monoclinic MgLa$_2$Y (100) [No. 12], 10.5 Å thick film
functional: r2SCAN
WF: 3.05 eV

Gd2B3C2 [Cmmm], (010) surface, 13.6 Å film
functional: HSE06
WF: 5.26 eV

cubic Nb$_3$Rh (110) [No. 225], 6.8 Å thick film
functional: HISS+SOC
WF: 4.55 eV

monoclinic IrTe$_5$ (010) [No. 12], 8.1 Å thick film
functional: MS1
WF: 4.84 eV